Calculated properties

Compound, Space group, System, Theory, Remark, Result
Si, Ia-3, "neutral O interstitial, 32-atom cell", DFT-PBEsol, -, maximum host-atom displacement Δr_max 0.421 Å
TiW₂NbO₈, "Imm2, orthorhombic", "(010) slab, d_slab = 6.9 Å", MACE-MPA-0 (machine-learned potential), -, γ_surf 0.69 J/m²
Ti2SnN, P63/mmc, "neutral N vacancy, 32-atom cell", SCAN+rVV10, -, density of states N(E) averaged over approximately EF ± 0.4 eV 0.643 states/eV per atom
YAu₂, "I4/mmm, tetragonal", "Cd dopant on an Au site, substituted fraction x = 1/18", DFT-HSE06, -, ΔE_sub 0.81 eV
Sr₅Ag₂Zn, "Fmmm, orthorhombic", "Y dopant on a Sr site (9-fold site), substituted fraction x = 1/20", DFT-r2SCAN, -, density of states N(E) averaged over approximately EF ± 0.4 eV 0.790 states/eV per atom
InSnBr₃, "R3c, rhombohedral", "(112̄0) slab, d_slab = 11.9 Å", DFT-PBEsol, "doubtful: the cells may differ in a second way, such as a distortion that only some of them made, so their differences needn't come from the stated change", γ_surf 0.10 J/m²
ordered Cd₀.₈Zn₀.₂S₀.₂Te₀.₈, "Cm, monoclinic", "neutral Zn-on-Cd antisite (site 2 of 4), 30-atom simulation cell", vdW-DF-cx, -, computed largest energy gap near the Fermi level 0.645 eV; computed energy separation between the highest filled and lowest empty states 0.645 eV
In2Si2O7, C2/m, "Zn substituting for In, 1 in 6", vdW-DF2, -, cell spin magnetic moment 0.953 Bohr magnetons; highest spin magnetic moment among all atomic sites 0.153 Bohr magnetons
Ti4Al3, P63/m, "(0001) surface, 4.5 Å film", DFT-r2SCAN, -, γ_surf 1.88 J/m²
BaBi₃, "Pm3̄m, cubic", -, DFT-r2SCAN, -, V/N 34.1 A^3/atom
In₇As₄Sb₃, "R3, rhombohedral", "Hg dopant on an In site (site 2 of 3), doped with 14.3% mercury", DFT-r2SCAN, -, "lattice parameter a 11.76 Å; lattice parameter c 10.87 Å; doped-site bond distance d_avg, averaged over the 4 nearest neighbours 2.718 Å; change in cell volume per atom -0.552 %"
SrCaSi, "F4̄3m, cubic", "neutral Ca-on-Sr antisite, pure-element reservoirs, 24-atom supercell", DFT-PBEsol, -, E_f -0.11 eV